Calculated properties

With rev-vdW-DF2, we obtain for the reaction NHN* → N2* + H* on Ru(0001) (remark: this method missed its lab check) an activation barrier from the adsorbed reactant of 0.92 eV.

With RPBE//rev-vdW-DF2, we obtain for F transfer to the surface (TiF3* → TiF2* + F*) on the Si-terminated C54-TiSi2(111) slab with a preadsorbed Si adlayer of 8.8 atoms nm⁻² (A = 1.36 nm²) an activation barrier from the adsorbed reactant of 0.58 eV, a reverse activation barrier from the separately adsorbed products of 0.56 eV and an energy of the transition state less that on the clean surface, both relative to the gas of 0.09 eV.

With optB88-vdW//rev-vdW-DF2, we obtain for the reaction SiH2N(C(CH3)(NCH3))(CH3)* → SiHN(C(CH3)(NCH3))(CH3)* + H* on Ir(111) (remark: the same calculation in rev-vdW-DF2 missed its lab check; the saddle is mainly another motion than the bond's breaking) an activation barrier from the adsorbed reactant of 0.04 eV.

Calculations on the reaction CH3C(O)CHC(CH2)O* → CH2C(O)CHC(CH2)O* + H* on Rh(111) with r2SCAN+rVV10//rev-vdW-DF2 (remark: the same calculation in rev-vdW-DF2 missed its lab check; the slab's lower magnetic state isn't used) yield an activation barrier from the adsorbed reactant of 0.20 eV.

With r2SCAN+rVV10//rev-vdW-DF2, we obtain for CH2NH2* → CH2NH* + H* on the Al-terminated RuAl(100) surface (remark: the same calculation in rev-vdW-DF2 missed its lab check) an activation barrier from the adsorbed reactant of 1.10 eV.

Calculations on scission of surface-bound SiHCH3 into surface-bound CH3 and SiH on Mo(110) with optB88-vdW//rev-vdW-DF2 (remark: the same calculation in rev-vdW-DF2 missed its lab check) yield an activation barrier from the adsorbed reactant of 1.06 eV.

With rev-vdW-DF2, we obtain for the reaction Ti(N(CH3)2)2(NH2)Cl* → Ti(N(CH3)2)2(NH2)* + Cl* on N/Ti-terminated TiN(100) (remark: this method missed its lab check; the top lies below the separated reactants or products) an activation barrier from the adsorbed reactant of 1.07 eV.

With RPBE//rev-vdW-DF2, we obtain for the reaction AlHCl2* → AlHCl* + Cl* on Al/Sc-terminated Al3Sc(111) an activation barrier from the adsorbed reactant of 0.10 eV and an energy of the transition state relative to the gas-phase reactant of -0.93 eV.

With optB88-vdW//rev-vdW-DF2, we obtain for the reaction CH2C* → CH2* + C* on Ni/Si-terminated NiSi(010) (axes b < a < c) (remark: the same calculation in rev-vdW-DF2 missed its lab check) an activation barrier from the adsorbed reactant of 1.87 eV.

With optB88-vdW//rev-vdW-DF2, we obtain for AlH3I(ads) → AlH2I(ads) + H(ads) on Al-terminated γ-TiAl(110) (remark: the same calculation in rev-vdW-DF2 missed its lab check; a bond is so stretched that an adsorbate may be little more than its pieces) an activation barrier from the adsorbed reactant of 0.19 eV.